In2BrI in Cm / HSE06@PBE / calculated band gap: 0.9 eV
MgGeN2 in #166 / PET-OMat-S (machine-learned potential) / lowest q = 0 optical phonon frequency ν_opt (minus sign if imaginary): 204.1 cm^-1
Mn5Fe5B4Si2 in Cm, -2% biaxial strain in the (001) plane / DFT (PBEsol) / atomic volume: 9 Å³ per atom
YP in Fm-3m / DFT-LDA / E_f: -1.8 eV atom⁻¹ [experiment: formation enthalpy = -73.7 kcal/mol (NaCl type)]
Y6ScInN8 in C2/m, -2.4% uniaxial strain along [001] / PET-MAD-S 1.6 (machine-learned potential) / atomic volume: 14 Å³ per atom
As2Sb2S3Te3 in #8 / PET-OMat-S+D3(BJ) (machine-learned potential) / atomic volume: 26 Å³ per atom
AgCuAl2 in P4/mmm / MACE-MPA-0 (machine-learned potential) / GH: 23.24 GPa / aggregate Young's modulus Y (VRH): 64.60 GPa / c11: 144.1 GPa / c12: 82.45 GPa / c13: 82.84 GPa / c33: 108.7 GPa
In3PAs2 in #119 / GFN1-xTB (tight binding) (remark: without LO-TO splitting) / ω_max(Γ): 331 cm^-1